Computed values

| Formula | Symmetry | System | Theory | Remark | Static dielectric constant | experiment |
|---|---|---|---|---|---|---|
| ordered LiIn₀.₅Al₀.₅Se₀.₅S₁.₅ | P1, No. 1 | - | r2SCAN meta-GGA | - | 7.3 | - |
| Be1 Se2 Te3 Zn4 | Cm, No. 8 | - | r2SCAN meta-GGA | - | 9.9 | - |
| Cd1 Fr2 H4 | I4/mmm, No. 139 | cell parameters taken from Fr₂MgH₄ | SOGGA | - | 20.5 | - |
| ordered ZnS₀.₂₅Se₀.₇₅ | Cm, No. 8 | biaxial ε_∥ = -0.5%, (001) plane | r2SCAN meta-GGA | - | 9.2 | - |
| Mg2Zn3Te5 | I-4m2 | -0.75% uniaxial strain along [110] | DFT (PBEsol) | - | 10.0 | - |
| Al1 Ga4 N6 Sc1 | P3m1, No. 156 | - | r2SCAN meta-GGA | - | 10.3 | - |
| In1 K1 Mo1 O8 W1 | P3m1, No. 156 | - | DFT (PBEsol) | - | 7.1 | - |
| ordered Sn₀.₅Si₀.₅S₂ | I4̄, No. 82 | - | DFT (PBEsol) | - | 9.1 | - |
| wurtzite-stannite MgCu₂SiS₄ | - | biaxial ε_∥ = -3.6%, (010) plane | DFT (PBEsol) | - | 9.0 | - |
| GaAlInB2N5 | Cm | -1.6% biaxial strain in the (001) plane | DFT (PBEsol) | - | 12.6 | - |
| ordered CuGa₀.₅Al₀.₅S₂ | I4̄2m, No. 121 | - | DFT (PBEsol) | doubtful | 9.9 | - |
| CsRbK2Cl4 | P2/m | - | r2SCAN meta-GGA | - | 5.1 | - |
| F6 Li1 Nb1 | C2/m, No. 12 | - | r2SCAN meta-GGA | - | 6.2 | - |
| Rb2MgGeTe4 | I-42m | -0.8% biaxial strain in the (100) plane | DFT (PBEsol) | doubtful | 10.1 | - |
| Cl6 K1 Pb2 Tl1 | R3, No. 146 | - | DFT (PBEsol) | - | 16.6 | - |
| ordered Na₀.₅Li₀.₅BeP | P3̄m1, No. 164 | - | r2SCAN meta-GGA | - | 12.7 | - |
| Ag1 As1 Cs2 | Cmcm, No. 63 | biaxial ε_∥ = +3%, (001) plane | r²SCAN+D4 | - | 11.8 | - |
| Cd2 Mg1 S3 | P3m1, No. 156 | biaxial ε_∥ = -3%, (0001) plane | r2SCAN meta-GGA | - | 7.7 | - |
| NaInS2 | I-42d | - | DFT (PBEsol) | - | 7.9 | - |
| Cu1 Nb1 O3 | C2/m, No. 12 | - | DFT (PBEsol) | doubtful | 18.6 | - |
| Ba1 O3 Sn1 | Pnma, No. 62 | - | r2SCAN meta-GGA | - | 12.5 | Ba1 O3 Sn1 (Pm-3m): static permittivity 18 (298 K, at 2.5 MHz) |
| Ga2 Se2 Sr1 Te2 | Cccm, No. 66 | cell parameters taken from BaGa₂Se₂Te₂ | r2SCAN meta-GGA | - | 13.0 | - |
| hexagonal Y₂O₃ | P3̄m1, No. 164 | biaxial ε_∥ = +2.4%, (0001) plane | r2SCAN meta-GGA | - | 21.0 | unstrained Y2O3 (Ia-3): static permittivity 15 (approximate value) |
| Ga2 N4 Si1 Zn1 | I4̄2m, No. 121 | - | DFT (PBEsol) | - | 10.1 | - |
| MgCdZnSe3 | P3m1 | - | DFT (PBEsol) | doubtful | 9.7 | - |
| Cd2 O8 Sn3 | C2/m, No. 12 | at 1.5 GPa | r2SCAN meta-GGA | - | 9.9 | - |
| scheelite SrWO4 | I41/a | +0.8% uniaxial strain along [110] | r2SCAN meta-GGA | - | 8.7 | unstrained SrWO4 (scheelite, I41/a): static permittivity 8.1 (ceramic, at microwave frequency) |
| SrC2 | C2/m | - | r2SCAN meta-GGA | - | 8.5 | - |
| Ga1 Pt2 Sb1 Zr2 | I4̄2d, No. 122 | under uniaxial strain of +0.8% in the [110] direction | r2SCAN meta-GGA | doubtful | 20.3 | - |
| Ca2CdSO6 | R-3 | - | DFT (PBEsol) | - | 17.9 | - |
| RbK2LuBr6 | R3 | - | r2SCAN meta-GGA | - | 5.3 | - |
| Al3PAsSb | P3m1 | - | DFT (PBEsol) | doubtful | 12.1 | - |